Calculated properties

When an In atom (with a share of the trapped electrons; neighbours O at 2.08, 2.16 and 2.55 Å; nearest metal Zn at 2.50 Å; 3.32 Å from the defect) at an O vacancy holding one H (charge -1; as H on metal; the missing O was bonded to 3 In and 1 Zn; nearest metals Zn at 1.7 Å, In at 1.9 Å, In at 2.7 Å, Zn at 3.1 Å and In at 3.2 Å) in amorphous oxide with a metal composition of In:Ga:Zn = 5:1:6 is calculated with HSE06 ΔSCF on r2SCAN geometries (remark: not checked against measurements; a learned potential made the glass; metals trap two of the electrons, and in HSE06 such forms are almost never as stable as charge +1; without the cell's charged background, about 0.2 eV higher per unit of positive charge), the In 3d BE shift vs. mean In BE of the defect-free film is -0.02 eV.